Formula & Symmetry & Case & Theory & Remark & Result \\
\hline
Li4Au3Cu3Ge2 & Cm & +2.4% biaxial strain in the (010) plane & DFT-PBE & doubtful & strain energy per atom 7.008 meV atom⁻¹ \\
BaSrTi2O6 & I4mm & +1.5% shear strain between [001] and [100] & SevenNet-0 (machine-learned potential) & doubtful: the reference from which the result counts may be unsound & strain energy per atom 0.409 meV atom⁻¹ \\
rock-salt FLi & - & +1% uniaxial deformation along [001], cell otherwise fixed & DFT (r2SCAN) & - & strain energy per atom -0.065 meV atom⁻¹; uniaxial stress (tension positive) 1.352 GPa \\
BaCaHfO$_{6}$Zr & I$\bar{4}$, tetragonal & biaxial ε$_{∥}$ = -1%, (100) plane & DFT-PBEsol & - & strain energy per atom 3.167 meV atom⁻¹; mean in-plane normal stress in the tension-positive convention -3.540 GPa \\
ordered Hg$_{0.5}$Zn$_{0.5}$S & Cm, monoclinic & ε_[010] = +3%, uniaxial & Stillinger-Weber (force field) & - & strain energy per atom 5.284 meV atom⁻¹; uniaxial stress (tension positive) 2.519 GPa \\
tetragonal O$_{3}$PbTi & - & ε_[100] = +2.4%, uniaxial & DFT-PBE & - & strain energy per atom 2.918 meV atom⁻¹; uniaxial stress (tension positive) 2.784 GPa \\
CoNiPt$_{2}$ & Pmmm, orthorhombic & biaxial ε$_{∥}$ = -3%, (001) plane & EAM (force field) & - & strain energy per atom 19.75 meV atom⁻¹; mean in-plane normal stress in the tension-positive convention -8.171 GPa \\
CdF$_{3}$HMg & Cmcm, orthorhombic & biaxial ε$_{∥}$ = +1.5%, (001) plane & DFT-PBEsol & - & strain energy per atom 1.674 meV atom⁻¹; mean in-plane normal stress in the tension-positive convention 1.547 GPa \\
As4Se3S3 & - & sheet, +4% uniaxial strain along a shortest lattice vector & MACE-MPA-0 (machine-learned potential) & - & strain energy per atom 1.478 meV atom⁻¹; 2D uniaxial stress σ (positive in tension) 0.222 N/m \\
brownmillerite Sr2In2O5 & Ima2 & -3% uniaxial strain along [001], other dimensions held & DFT-PBE & - & strain energy per atom 7.634 meV atom⁻¹; uniaxial stress (tension positive) -4.948 GPa \\
GeHfN$_{4}$Si & Cm, monoclinic & biaxially strained by +2.4% in the (001) plane, cell otherwise fixed & DFT-PBE & doubtful & strain energy per atom 17.29 meV atom⁻¹ \\
Ba$_{2}$O$_{6}$SnZr & Fm$\bar{3}$m, cubic & under +2.4% shear between [001] and [110] & DFT-PBEsol & - & strain energy per atom 2.272 meV atom⁻¹; shear stress 2.135 GPa \\